Simulation summary

InGaZnO4 in a low-density amorphous state at 4.75 g/cm³, O atom (bonded to 1 In, 1 Ga and 1 Zn at 1.84 to 2.08 Å), defect-free, quenched sample 7 / HSE06 on r2SCAN geometries (remark: such values missed their lab check; a learned potential made the glass) / electric quadrupole coupling constant C_Q of the O-17 nucleus 5.72 MHz